Computed values

MgZr3Tc2 (Fd-3m) | DFT (r2SCAN) | total magnetic moment per atom: 0.00 μ_B/atom
SmHO (F-43m) | DFT (r2SCAN) (remark: 4f moments left out) | total magnetic moment per atom: 0.00 μ_B/atom
Sc5Pt4Ge6 (Immm) | DFT (r2SCAN) | total magnetic moment per atom: 0.00 μ_B/atom
L12 zirconium trialuminide | r2SCAN+rVV10 | total magnetic moment per atom: 0.00 μ_B/atom
NbPd15B8 (Cm) | DFT (r2SCAN) | total magnetic moment per atom: 0.00 μ_B/atom
ThPb (I4_1/amd) | DFT (r2SCAN) | total magnetic moment per atom: 0.00 μ_B/atom
Ta6Mo (C2/m) | r2SCAN+rVV10 | total magnetic moment per atom: 0.00 μ_B/atom
MgGa2SnAs4 (I-4) | r2SCAN+rVV10 | total magnetic moment per atom: 0.00 μ_B/atom
Y3MgN2 (P6_3/mmc) | DFT (r2SCAN) | total magnetic moment per atom: 0.00 μ_B/atom
Ca2V3O8 (C2/m) | hybrid DFT (HSE06) (remark: the magnetic order is undecided) | total magnetic moment per atom: 0.23 μ_B/atom
MoPd4 (R-3m) | DFT (r2SCAN) | total magnetic moment per atom: 0.00 μ_B/atom
barium hexafluoronickelate(IV) (R-3m) | r2SCAN+U | total magnetic moment per atom: 0.00 μ_B/atom
Ta2MnB2 (P4/mbm) | DFT (r2SCAN) | total magnetic moment per atom: 0.00 μ_B/atom
Cu6SnO8 (Fm-3m) | DFT (r2SCAN) | total magnetic moment per atom: 0.00 μ_B/atom
inverse trirutile Mn2TeO6 (P4_2/mnm) | r2SCAN+U | total magnetic moment per atom: 0.00 μ_B/atom
Li2MgSnS4 (I-4) | hybrid DFT (HSE06) | total magnetic moment per atom: 0.00 μ_B/atom
MnPd2 (Cmmm) | DFT (r2SCAN) | total magnetic moment per atom: 0.00 μ_B/atom
CaBi3O6 (R-3) | r2SCAN+rVV10 | total magnetic moment per atom: 0.00 μ_B/atom
CaPt2Al2 (P4/nmm) | DFT (r2SCAN) | total magnetic moment per atom: 0.00 μ_B/atom
B3 beryllium sulfide | hybrid DFT (HSE06) | total magnetic moment per atom: 0.00 μ_B/atom
Cs2TaNiSe4 (C2/c) | r2SCAN+rVV10 (remark: the magnetic order is undecided) | total magnetic moment per atom: 0.12 μ_B/atom
Mg2BN2Br (C2/c) | DFT (r2SCAN) | total magnetic moment per atom: 0.00 μ_B/atom
Sr2PdGa3 (P-6m2) | DFT (r2SCAN) | total magnetic moment per atom: 0.00 μ_B/atom
ZnAlSbTe (R3m) | hybrid DFT (HSE06) | total magnetic moment per atom: 0.00 μ_B/atom